Computed values

Task: estimate the r²SCAN result for Zn11Ba (No. 141).
Answer: volume 16 Å³ per atom

Task: estimate the r²SCAN result for Ni4CuLa5Sr5O20 (No. 1) (face: (1 1 3)).
Answer: share of the equilibrium shape on {113} 5 %

Q: What does r2SCAN+U give for pyroxene CoCaGe2O6?
A: The shear modulus is 51 GPa and the Young's modulus is 133 GPa.

Task: estimate the r²SCAN result for ZrY2N3 (No. 12).
Answer: shear modulus 147 GPa and Young's modulus 354 GPa